Calculated properties

| Formula | Functional | Work of separation [J/m²] | Shortest distance across [Å] | Interface dipole [eV] |
|---|---|---|---|---|
| SnSe(010) [Cmcm]/orthorhombic SrSi6N8(100) | r2SCAN+rVV10 | 0.791 | 2.12 | -0.267 |